According to GGA-PBEsol, tetragonal SrSnHf2O6 (space group P4/mmm) has a volume of 13.9 Å³ per atom.
According to PET-OMat-S (machine-learned potential), SiSn (space group P-3m1) has a volume of 27.6 Å³ per atom.
At the GGA-PBEsol level, orthorhombic Pb2TiSnO6 (space group Pmm2) ([010]–[001] shear strain: +1.8%) (remark: doubtful) shows a hole mass (harmonic mean over directions) of 0.608 m_e.
At the GW (G0W0 from LDA) level, HfZrSe4 (space group P-4m2) shows a calculated smallest direct gap of 0.631 eV.
According to PET-OMat-S (machine-learned potential), tetragonal Mg2CoAg (space group P4/mmm) has a volume of 16.1 Å³ per atom.
At the GGA-PBE level, orthorhombic Na7CrP4 (space group Pmn21) shows a largest spin moment on one atom of 1.280 μB.
According to r²SCAN, orthorhombic Pd2NiB3 (space group Cmcm) (+3% uniaxial deformation along [010]) has a density of states within about 0.4 eV of the Fermi level of 0.284 states/eV per atom.
At the r²SCAN level, tetragonal PtPd2NiSi2 (space group P-4m2) (+1.5% (100) biaxial strain) shows a density of states within about 0.2 eV of the Fermi level of 0.519 states/eV per atom.